First-principles data

tetragonal Cu4HfSe4 [No. 121], calculated at 300 K; r²SCAN; cubic forces at classical thermal displacements percent of harmonic: 20; four phonon percent of heat carrying phonons scattering: 11; tunnelling percent of conductivity: 5